orthorhombic ZrO$_{3}$ (space group Cmcm), at a pressure of 4.5 GPa by rev-vdW-DF2 → cell volume per atom 11.3 A^3/atom
trigonal Ti$_{2}$Sn$_{3}$S$_{2}$Se$_{8}$ (space group P3m1) by SevenNet-l3i5+D3(BJ) (machine-learned potential) → ΔE$_{f}$ -0.68 eV atom⁻¹
In2Al2BP5 (space group Cm), -2.4% biaxial strain in the (010) plane by HSE06 → distance from boron to the furthest atom in its first coordination sphere 2.198 angstrom, perpendicular strain ε$_{⊥}$ along the (010) normal 1.758 %
orthorhombic BaCr$_{2}$O$_{5}$ (space group Pmmn), +3% axial strain in the [001] direction by PBEsol → cell volume per atom 14.0 A^3/atom